Calculated properties

Formula, System, Theory, Remark, Vacancy-hop activation energy relative to Ni self-diffusion (migration barrier difference minus binding energy) [eV]
copper in place of an nickel atom in amorphous Ni55W45, averaged over sites, RPBE on r²SCAN geometries, the same calculation in r2SCAN missed its lab check; a learned potential made the glass; only 1 site gave a value; sites were chosen for an easy hop of the host's atom, 0.06
Ir on Ni's site in amorphous Ni55W45, mean over sites, r2SCAN, this method missed its lab check; a learned potential made the glass; sites were chosen for an easy hop of the host's atom, 0.05